First-principles data

Compound	Symmetry	System	Functional	Result
InCuAsO4	I-4	on the lattice of AgCuAsO4	r2SCAN meta-GGA	mean NN distance 1.833 Å; average of the 4 shortest interatomic distances from the In site 2.265 Å
GaTe	R-3m	+1.5% strain along [11-20], no Poisson relaxation	r2SCAN+D3(BJ)	mean NN distance 2.543 Å; shortest Te nearest-neighbour distance 2.669 Å; distance from tellurium to the furthest atom in its first coordination sphere 2.680 Å
Mn2YSi2	I4/mmm	cell parameters taken from ScMn2Si2	DFT (PBEsol)	mean NN distance 2.414 Å; average of the 16 shortest interatomic distances from the Y site 3.024 Å
NbBiO4	Pbcn	cell parameters taken from BiVO4	r2SCAN meta-GGA	mean NN distance 1.968 Å; average of the 4 shortest interatomic distances from the Nb site 1.911 Å
Ga2Al2AsSb3	Cm	on the lattice of Ga2Al2PSb3	r2SCAN meta-GGA	mean NN distance 2.544 Å; average of the 4 shortest interatomic distances from the As site 2.484 Å
Al2InGaAsSb3	Amm2	on the lattice of Al2InGaPSb3	r2SCAN meta-GGA	mean NN distance 2.599 Å; average of the 4 shortest interatomic distances from the As site 2.552 Å
SrAgP	P-6m2	on the lattice of SrPdP	r2SCAN meta-GGA	mean NN distance 2.681 Å; average of the 3 shortest interatomic distances from the Ag site 2.387 Å
Ru5Ge	P-3m1	cell parameters taken from Fe5Ge	r2SCAN meta-GGA	mean NN distance 2.440 Å; mean first-shell distance ⟨R⟩ for the Ru site 2.591 Å
ordered SnS0.5Se0.5	I41/amd	cell parameters taken from Pb2SSe	r2SCAN meta-GGA	mean NN distance 2.976 Å; average of the 6 shortest interatomic distances from the Sn site 3.041 Å
NbMoCu6	P4/mmm	on the lattice of NbMoAl6	r2SCAN meta-GGA	mean NN distance 2.694 Å; average of the 12 shortest interatomic distances from the Cu site 2.793 Å
Al5In2As7	R3m	cell parameters taken from In2Al5P7	r2SCAN meta-GGA	mean NN distance 2.394 Å; average of the 4 shortest interatomic distances from the As site 2.427 Å
CrMgBa2O6	I4/mmm	cell parameters taken from Sr2MgCrO6	DFT (PBEsol)	mean NN distance 2.015 Å; average of the 12 shortest interatomic distances from the Ba site 2.721 Å
CuPt2Rh	Pmmm	cell parameters taken from CoPt2Cu	DFT (PBEsol)	mean NN distance 2.615 Å; average of the 12 shortest interatomic distances from the Rh site 2.659 Å
Cd3STe2	Imm2	(001) biaxial strain, ε∥ = -3%, ε⊥ = 0	HSE06 hybrid DFT	mean NN distance 2.600 Å; shortest Te nearest-neighbour distance 2.768 Å; distance from tellurium to the furthest atom in its first coordination sphere 2.783 Å
AlCo2Ge	P4/mmm	cell parameters taken from Co2AlSi	r2SCAN meta-GGA	mean NN distance 2.413 Å; average of the 8 shortest interatomic distances from the Ge site 2.413 Å
L21 AlNi2Ta	-	cell parameters taken from HfNi2Al	r2SCAN meta-GGA	mean NN distance 2.616 Å; average of the 8 shortest interatomic distances from the Ta site 2.616 Å
GaZnTiTa	I-4m2	cell parameters taken from ZrTiZnGa	r2SCAN meta-GGA	mean NN distance 2.849 Å; average of the 12 shortest interatomic distances from the Ta site 2.884 Å
MgLi5	P-62m	on the lattice of MgSn5	DFT (PBEsol)	mean NN distance 3.248 Å; average of the 12 shortest interatomic distances from the Li site 3.299 Å
ZnPt2Au	I-4m2	(001) biaxial strain, ε∥ = -3%, ε⊥ = 0	r2SCAN meta-GGA	mean NN distance 2.731 Å; shortest Zn nearest-neighbour distance 2.731 Å; distance from zinc to the furthest atom in its first coordination sphere 2.755 Å
Cu2CdSnS2Se2	C2	+1.5% biaxial strain in the (001) plane, other dimensions held	r2SCAN meta-GGA	mean NN distance 2.406 Å; shortest S nearest-neighbour distance 2.306 Å; distance from sulfur to the furthest atom in its first coordination sphere 2.584 Å
ZrRhPdAu	Pmmm	+1.6% uniaxial strain along [010], other dimensions held	r2SCAN meta-GGA	mean NN distance 2.799 Å; shortest Zr nearest-neighbour distance 2.799 Å; distance from zirconium to the furthest atom in its first coordination sphere 2.941 Å
monoclinic Ag2CO3	-	strained +2.25% in shear between [001] and [010]	r2SCAN meta-GGA	mean NN distance 1.597 Å; shortest C nearest-neighbour distance 1.282 Å; distance from carbon to the furthest atom in its first coordination sphere 1.296 Å
ZnN6	C2	(001) biaxial strain, ε∥ = -2.4%, ε⊥ = 0	r2SCAN meta-GGA	mean NN distance 1.277 Å; shortest N nearest-neighbour distance 1.134 Å; distance from nitrogen to the furthest atom in its first coordination sphere 1.217 Å
Pd4GeSi	P4mm	on the lattice of Ni4GeSi	r2SCAN meta-GGA	mean NN distance 2.219 Å; mean first-shell distance ⟨R⟩ for the Pd site 2.512 Å